First-principles data

Q: What does vdW-DF-cx give for Ge1 Si1 Ta1 (No. 107)?
A: The total density of states (TDOS) at E$_F$ is 0.283 states/eV per atom and the mean carrier speed at the Fermi energy is 7.773 10⁵ m/s.

Task: estimate the PBE result for Ca1 Ga2 (No. 191).
Answer: total density of states (TDOS) at E$_F$ 0.446 states/eV per atom and mean carrier speed at the Fermi energy 6.842 10⁵ m/s

Q: What does PBE+D3(BJ) give for Mo1 S4 Ti1 (No. 187) (pressurized to 4 GPa)?
A: The total density of states (TDOS) at E$_F$ is 0.296 states/eV per atom.

Task: estimate the optB88-vdW result for Al2 Bi1 P1 (No. 166).
Answer: total density of states (TDOS) at E$_F$ 0.411 states/eV per atom and mean carrier speed at the Fermi energy 9.703 10⁵ m/s

Q: What does PBE give for rock-salt TiN (No. 225)?
A: The total density of states (TDOS) at E$_F$ is 0.430 states/eV per atom.

Task: estimate the r2SCAN result for Cu1 Ni1 V1 (No. 44) ([001] axis strained by +3%, remaining dimensions unchanged).
Answer: total density of states (TDOS) at E$_F$ 0.631 states/eV per atom and mean carrier speed at the Fermi energy 3.703 10⁵ m/s

Q: What does PBEsol give for ordered Hf$_{0.5}$Ti$_{0.5}$Ge (No. 11) (using the HfTiSi$_2$ cell parameters)?
A: The total density of states (TDOS) at E$_F$ is 0.184 states/eV per atom.

Q: What does rSCAN give for Nb1 P3 Ta2 (No. 189) (pressurized to 4 GPa)?
A: The total density of states (TDOS) at E$_F$ is 0.354 states/eV per atom.

Q: What does PBEsol give for Pb2 Y1 (No. 191) (remark: doubtful)?
A: The total density of states (TDOS) at E$_F$ is 0.590 states/eV per atom.

Task: estimate the PBE result for rock-salt ZrN.
Answer: total density of states (TDOS) at E$_F$ 0.340 states/eV per atom and mean carrier speed at the Fermi energy 10.11 10⁵ m/s

Q: What does PBE give for a sheet of Br4 Fe1 Mn1 (+2% in-plane uniaxial strain perpendicular to the shortest lattice vector)?
A: The total density of states (TDOS) at E$_F$ is 0.773 states/eV per atom, the spin polarization near the Fermi level is -100 % and the largest atomic spin magnetic moment is 4.429 μB.

Q: What does PBEsol give for Au1 Pd1 Sn8 (No. 21) (remark: doubtful)?
A: The total density of states (TDOS) at E$_F$ is 0.446 states/eV per atom.

Q: What does PBEsol give for Co1 Fe1 Ni2 (No. 123)?
A: The total density of states (TDOS) at E$_F$ is 0.854 states/eV per atom, the mean carrier speed at the Fermi energy is 3.050 10⁵ m/s, the spin polarization near the Fermi level is -63.56 % and the largest atomic spin magnetic moment is 2.779 μB.

Q: What does WC give for Hf1 Mo1 P2 (No. 44)?
A: The total density of states (TDOS) at E$_F$ is 0.152 states/eV per atom and the mean carrier speed at the Fermi energy is 3.092 10⁵ m/s.

Q: What does rev-vdW-DF2 give for BiVO4 (P-4m2) (at 10 GPa) (remark: doubtful: it relaxed to a cell whose proportions differ from the given one's by over 8%)?
A: The total density of states (TDOS) at E$_F$ is 0.756 states/eV per atom.

Q: What does r2SCAN give for hexagonal WC (No. 187)?
A: The total density of states (TDOS) at E$_F$ is 0.147 states/eV per atom.

Task: estimate the PBE+D2 result for Mo1 Si2 (No. 191).
Answer: total density of states (TDOS) at E$_F$ 0.509 states/eV per atom and energy relative to the P6222 phase 661.5 meV atom⁻¹

Q: What does SCAN give for C1 Ge3 Ta4 (No. 215)?
A: The total density of states (TDOS) at E$_F$ is 0.456 states/eV per atom.

Task: estimate the LDA result for Cu1 O2 Pb1 (No. 99).
Answer: total density of states (TDOS) at E$_F$ 0.217 states/eV per atom, mean carrier speed at the Fermi energy 5.635 10⁵ m/s, Hill-averaged shear modulus G$_H$ 29.99 GPa, VRH Young's modulus 77.55 GPa, elastic stiffness c11 196.8 GPa and elastic stiffness c12 117.4 GPa

Q: What does r2SCAN give for Al2 Ga1 Pt1 Ru2 (No. 65) (pressurized to 2.5 GPa)?
A: The total density of states (TDOS) at E$_F$ is 0.199 states/eV per atom.

Q: What does LDA give for Ba2TiNbO6 (P4/mmm)?
A: The total density of states (TDOS) at E$_F$ is 0.208 states/eV per atom.

Task: estimate the r2SCAN result for CsK4 (C2/m) (on the lattice of CsRb4) (remark: doubtful).
Answer: total density of states (TDOS) at E$_F$ 0.754 states/eV per atom

Task: estimate the LAK result for N2 Ti1 W1 (No. 156) (using the WMoN$_2$ cell parameters).
Answer: total density of states (TDOS) at E$_F$ 0.491 states/eV per atom

Task: estimate the AM05 result for Ag1 Fe1 In1 Pd1 (No. 216) (pressurized to 8 GPa).
Answer: total density of states (TDOS) at E$_F$ 0.825 states/eV per atom, mean carrier speed at the Fermi energy 3.510 10⁵ m/s, spin polarization near the Fermi level -62.73 % and largest atomic spin magnetic moment 3.033 μB

Q: What does LDA+U give for CaCu5-type GdCu$_5$ (biaxially strained by +1% in the (0001) plane)?
A: The total density of states (TDOS) at E$_F$ is 0.612 states/eV per atom and the spin polarization near the Fermi level is 15.93 %.

Q: What does PBE give for Al1 Cu1 P2 Zn1 (No. 47)?
A: The total density of states (TDOS) at E$_F$ is 0.400 states/eV per atom.

Q: What does r2SCAN give for rock-salt HfC (No. 225)?
A: The total density of states (TDOS) at E$_F$ is 0.121 states/eV per atom.

Q: What does optB88-vdW give for In1 Li2 Pd1 (No. 216) (using the Li$_2$PdAl cell parameters)?
A: The total density of states (TDOS) at E$_F$ is 0.341 states/eV per atom and the mean carrier speed at the Fermi energy is 9.413 10⁵ m/s.

Q: What does PBE give for face-centered cubic Pt?
A: The total density of states (TDOS) at E$_F$ is 2.139 states/eV per atom and the mean carrier speed at the Fermi energy is 3.835 10⁵ m/s.

Task: estimate the PBEsol result for Ta1 Ti1 (No. 65).
Answer: total density of states (TDOS) at E$_F$ 1.734 states/eV per atom and mean carrier speed at the Fermi energy 3.696 10⁵ m/s

Q: What does r2SCAN give for Si1 Ti1 (No. 225) (biaxially strained by -1% in the (001) plane)?
A: The total density of states (TDOS) at E$_F$ is 0.211 states/eV per atom, the mean carrier speed at the Fermi energy is 3.418 10⁵ m/s, the ΔE vs. the undeformed cell is 2.941 meV atom⁻¹ and the mean in-plane normal stress in the tension-positive convention is -2.938 GPa.

Q: What does PBEsol give for Cs2ZrF4Br2 (P4/mmm) (+1% uniaxial strain along [001]) (remark: doubtful)?
A: The total density of states (TDOS) at E$_F$ is 0.388 states/eV per atom.